Crystal	System	Theory	Result
gaseous In(iPr-fmd)2⁻	singlet, rearranged, anion of: bis(N,N'-diisopropylformamidinato)indium	ωB97X-D3(BJ)	d_min(In–N) 2.327 angstrom
gaseous In(nacnac)3	nacnac: N,N'-dimethyl-2,4-pentanediiminato	PBE0-D3(BJ)	shortest center-to-ligand In-N distance 2.217 angstrom; maximum In-N distance between the central atom and its ligands 2.256 angstrom; intrinsic atomic orbital charge on the central In 1.03 e; net Bader charge on the In center 1.85 e